- Co6 Ge4 Si2 Ti1 (space group P-6m2): DFT (LDA) (remark: doubtful: it includes the strain energy of another functional's geometry) mixing energy relative to TiCo6Ge6 and TiCo6Si6 in the P6/mmm structure -1.847 meV/atom
- Co6 Ge3 Si3 Ti1 (space group P3m1): rSCAN (remark: doubtful: it includes the strain energy of another functional's geometry) mixing energy relative to TiCo6Ge6 and TiCo6Si6 in the P6/mmm structure 11.68 meV/atom